{"compound": "Al3As3InP", "space_group": "Amm2, orthorhombic", "method": "PBE0", "theoretical band gap E_g [eV]": 2.5}